Computed values

Compound & Symmetry & System & Method & Remark & Calculated bandgap [eV] \\
\hline
GdHg & Pm-3m & (110) surface, 10.4 Å film & HSE06 & - & 0.0 \\
HfPtNiIn & F-43m & (110) surface, 11.3 Å film & HSE06 & - & 0.0 \\
Ni$_5$In$_3$Sn$_2$(110) & #63 & 7.9 Å thick film & HSE06 & - & 0.0 \\
CsHg$_2$GaSe$_4$(001) & #23 & 9.1 Å thick film & HISS & - & 3.1 \\
KCrO$_2$(11$\bar{2}$0) & #194 & 4.6 Å thick film & HSE06 & not the ground state & 1.9 \\
Rb$_2$P$_2$MnS$_6$(010) & #14 & 6.1 Å thick film & HSE06 & - & 3.3 \\
AgCo$_4$MnTe$_2$Se$_6$ & #160 & - & HSE06 & - & 0.0 \\
TaRuAu(110) & #107 & 11.7 Å thick film & HSE06 & - & 0.0 \\
Ti7Rh & Immm & (100) surface, 6.1 Å film & HISS & - & 0.0 \\
Mn$_5$Ge & - & (100)-cut slab, ~7 Å thick, outermost Mn replaced by Cu & HSE12s & - & 0.0 \\
TaRu$_3$Ge$_2$(101) & #123 & 11.4 Å thick film & HSE06 & - & 0.0 \\
Sc$_2$In$_2$GaN$_5$(010) & #71 & 9.1 Å thick film & r2SCAN & - & 1.1 \\
BaSrAg2Zn2 & P-3m1 & (11-20) surface, 9.2 Å film & HSE06 & - & 0.0 \\
Mg$_5$LaY$_2$(100) & #139 & 7.9 Å thick film & HSE06 & - & 0.0 \\
BaGaSbF(101) & #129 & 8.3 Å thick film & r2SCAN+SOC & - & 0.6 \\
Ag$_2$SiSe$_3$(100) & #36 & 12.0 Å thick film & revTPSS & - & 1.3 \\
Hf$_3$Sc$_3$Au$_8$ & #38 & - & vdW-DF2 & - & 0.0 \\
SnGe & P63mc & - & HSE12s & - & 0.0 \\
SnGeSe2 & P21/m & - & r2SCAN+rVV10 & - & 1.0 \\
Ag$_3$Cu$_2$Al$_3$(11$\bar{2}$0) & #160 & 7.1 Å thick film & HSE12s & - & 0.0 \\
Y2PdAuAl4 & Amm2 & (010) surface, 6.5 Å film & HSE06 & - & 0.0 \\
CaMgAu$_2$ & #166 & - & HSE06 & - & 0.0 \\
Au$_2$AgIn(100) & #119 & 8.2 Å thick film & HSEsol+SOC & - & 0.0 \\
Cr2Mn3Al & P4/mmm & (101) surface, 10.6 Å film & PBEsol & doubtful & 0.0 \\
HfMnIr2 & Fm-3m & (110) surface, 8.9 Å film & HSE06 & - & 0.0 \\
Sc$_4$Co$_3$Cu & #123 & - & PBEsol & - & 0.0 \\
Fe$_3$PbGe$_2$ & #191 & - & WC & - & 0.0 \\
CoPd$_2$(001) & #139 & 16.6 Å thick film & HSE06 & - & 0.0 \\
Ge6SnTe8 & R-3 & sheet, 2 layers & HSE06 & - & 0.4 \\
Hf$_4$AuZnN$_2$(11$\bar{2}$0) & #187 & 8.0 Å thick film & r2SCAN+SOC & - & 0.0 \\
TlFeBr$_3$(010) & #62 & 3.8 Å thick film & HSE06 & - & 2.9 \\
Fe$_3$RuZn$_{12}$ & #38 & - & HSE12s & not the ground state & 0.0 \\